| formula | symmetry | case | theory | remark | result |
|---|---|---|---|---|---|
| N on O's site in amorphous Ga-Zn oxide (Ga:Zn = 5:1) | - | charge -1, as a nitride ion, with N bonded to Ga at 1.82 Å, Ga at 1.87 Å, Ga at 1.87 Å | DFT-r2SCAN | a learned potential made the glass | highest harmonic wavenumber of the defect's atoms, with the host held 880 cm-1; Bader charge of that N -1.64 e |
| V₃PN | Cmcm, orthorhombic | r2SCAN-relaxed structure, a < c < b | PBEsol + Boltzmann transport with a constant mean free path | the same calculation in r2SCAN missed its lab check | apparent carrier density from the size of the mean Hall coefficient at 295 K 4.64 ×10²² cm⁻³; Hall mobility at 295 K per nm of mean free path 1.28 cm²/(V s) |
| SiS⁺ formation from gas-phase SiS₂ (e⁻ + SiS₂ → SiS⁺ + S + 2e⁻) | - | - | B2GP-PLYP-D3(BJ)//ωB97X-D3(BJ) | not checked against measurements | thermochemical threshold energy at 0 K 13.69 eV |
| W | Im-3m | free-standing 0.73 nm thick (111) film, 8 atomic layers, 300 K, current along [1-21] | DFT-r2SCAN | not checked against measurements; magnetic here, unlike the bulk, perhaps spuriously; functionals differ widely on its moments | ballistic conductance per width 4.85 G₀/nm; ballistic conductance per cross-sectional area 0.513 ×10¹⁵ S/m²; ratio to the bulk's ballistic conductance per area 0.621; ratio to the bulk's conductivity (at the same constant relaxation time) 0.246; share of the ballistic conductance in the majority spin channel 51 % |